| Crystal | Case | Method | Remark | C_Q(¹⁷O) [MHz] | Asymmetry parameter of the nuclear quadrupole interaction |
|---|---|---|---|---|---|
| a-InGaZnO4 | O atom (bonded to 2 Ga and 1 Zn; 2.75 Å from the defect) at interstitial H (charge -1; as a hydroxyl; nearest metals Ga at 2.5 Å, Ga at 2.5 Å, Zn at 2.6 Å, Zn at 3.0 Å and In at 3.3 Å) | DFT-r2SCAN | such values missed their lab check; a learned potential made the glass; it may ionize in a larger cell; metals trap two of the electrons, and in HSE06 such forms are almost never as stable as charge +1; includes a lasting rearrangement of the glass | 5.88 | 0.39 |